Computed values

An In atom (bonded to 5 O at 2.08 to 2.22 Å) in In-Ga-O in the amorphous phase (In:Ga at. ratio 2:1) (undefected host, quenched structure no. 7) was studied in LAK on r²SCAN geometries (remark: such values missed their lab check, which had only other elements; a learned potential made the glass), where its quadrupole coupling C_Q of ¹¹⁵In equals 79 MHz.

An In atom (bonded to 5 O; 3.91 Å from the defect) at an O vacancy (charge +2; the missing O was bonded to 4 In; nearest metals In at 2.1 Å, In at 2.2 Å, In at 2.5 Å, In at 2.7 Å and In at 3.0 Å) in amorphous In-Ga-Zn oxide (In:Ga:Zn = 10:1:1) was studied in LAK on r²SCAN geometries (remark: such values missed their lab check, which had only other elements; a learned potential made the glass; includes a lasting rearrangement of the glass), where its quadrupole coupling C_Q of ¹¹⁵In equals -189 MHz.

Within HSE06 on r²SCAN geometries, an In atom (bonded to 5 O; 3.39 Å from the defect) at interstitial H (charge -1; as a hydroxyl; nearest metals In at 2.4 Å, In at 2.5 Å, Zn at 2.6 Å, Zn at 2.8 Å and In at 3.0 Å) in In-Zn-O in the amorphous phase (In:Zn at. ratio 1:3) (remark: such values missed their lab check, which had only other elements; a learned potential made the glass; it may ionize in a larger cell; metals trap two of the electrons, and in HSE06 such forms are almost never as stable as charge +1) is found to have a quadrupole coupling C_Q of ¹¹⁵In of 189 MHz.

An In atom (bonded to 6 O; 3.84 Å from the defect) at interstitial H (charge +1; as a hydroxyl; nearest metals Ga at 2.4 Å, Zn at 2.5 Å, Ga at 3.2 Å, Ga at 3.3 Å and In at 3.4 Å) in amorphous InGaZnO4 (cooled at 270 K/ps) was studied in HSE06 on r²SCAN geometries (remark: such values missed their lab check, which had only other elements; a learned potential made the glass), where its quadrupole coupling C_Q of ¹¹⁵In equals -187 MHz.

Within LAK on r²SCAN geometries, an In atom (bonded to 5 O; to 6 O without the defect; 2.47 Å from the defect) at an O vacancy holding one H (charge +1; as H on metal; the missing O was bonded to 4 In; nearest metals In at 2.3 Å, In at 2.4 Å, In at 2.5 Å, In at 2.6 Å and In at 3.5 Å) in amorphous In2O3 (a-In2O3) (remark: such values missed their lab check, which had only other elements; a learned potential made the glass) is found to have a quadrupole coupling C_Q of ¹¹⁵In of 262 MHz.

Within HSE06 on r²SCAN geometries, an In atom (bonded to 5 O; 3.17 Å from the defect) at interstitial H (charge +1; as a hydroxyl; nearest metals Ga at 2.5 Å, In at 2.7 Å, In at 2.9 Å, Zn at 3.1 Å and Ga at 3.1 Å) in amorphous indium gallium zinc oxide with an atomic ratio of In:Ga:Zn = 2:3:1 (remark: such values missed their lab check, which had only other elements; a learned potential made the glass) is found to have a quadrupole coupling C_Q of ¹¹⁵In of 195 MHz.

An In atom (bonded to 5 O; 3.41 Å from the defect) at an O vacancy (charge 0; the missing O was bonded to 1 In and 2 Zn; nearest metals Zn at 1.8 Å, In at 1.8 Å, Zn at 1.8 Å, In at 3.4 Å and In at 3.4 Å) in amorphous In-Ga-Zn oxide (In:Ga:Zn = 1:3:2) was studied in HSE06 on r²SCAN geometries (remark: such values missed their lab check, which had only other elements; a learned potential made the glass), where its quadrupole coupling C_Q of ¹¹⁵In equals 279 MHz.

Within LAK on r²SCAN geometries, an In atom (bonded to 5 O; to 6 O without the defect; 2.26 Å from the defect) at an O vacancy (charge 0; the missing O was bonded to 3 In; nearest metals In at 1.6 Å, In at 1.8 Å, In at 2.3 Å, Ga at 3.6 Å and In at 3.8 Å) in In-Ga-O in the amorphous phase (In:Ga at. ratio 3:1) (remark: such values missed their lab check, which had only other elements; a learned potential made the glass) is found to have a quadrupole coupling C_Q of ¹¹⁵In of 196 MHz.

Within r²SCAN with semicore states, an In atom (bonded to 5 O at 2.07 to 2.29 Å) in In-Ga-O in the amorphous phase (In:Ga at. ratio 1:5) (undefected host, quenched structure no. 6) (remark: such values missed their lab check, which had only other elements; a learned potential made the glass) is found to have a quadrupole coupling C_Q of ¹¹⁵In of -316 MHz.

An In atom (with a share of the trapped electrons; neighbours O at 2.15, 2.18 and 2.33 Å; nearest metal In at 3.02 Å; 4.11 Å from the defect) at an O vacancy holding one H (charge -1; as H on metal; the missing O was bonded to 1 In, 1 Ga and 2 Zn; nearest metals Ga at 1.8 Å, Zn at 2.1 Å, In at 2.4 Å, Zn at 2.7 Å and Ga at 3.2 Å) in amorphous In-Ga-Zn oxide (In:Ga:Zn = 3:2:1) was studied in HSE06 on r²SCAN geometries (remark: such values missed their lab check, which had only other elements; a learned potential made the glass; it may ionize in a larger cell; metals trap two of the electrons, and in HSE06 such forms are almost never as stable as charge +1; the sign means little, as η is near 1), where its quadrupole coupling C_Q of ¹¹⁵In equals 229 MHz and its field-gradient asymmetry η equals 0.95.

Within LAK on r²SCAN geometries, an In atom (bonded to 5 O; 2.81 Å from the defect) at interstitial H (charge +1; as a hydroxyl; nearest metals Ga at 2.4 Å, Ga at 2.4 Å, Zn at 2.6 Å, Zn at 2.7 Å and In at 2.8 Å) in amorphous In-Ga-Zn oxide (In:Ga:Zn = 1:2:1) (remark: such values missed their lab check, which had only other elements; a learned potential made the glass) is found to have a quadrupole coupling C_Q of ¹¹⁵In of -122 MHz.

An In atom (bonded to 5 O at 2.09 to 2.21 Å) in In-Zn-O in the amorphous phase (In:Zn at. ratio 1:5) (undefected host, quenched structure no. 4) was studied in r²SCAN with semicore states (remark: such values missed their lab check, which had only other elements; a learned potential made the glass), where its quadrupole coupling C_Q of ¹¹⁵In equals -176 MHz.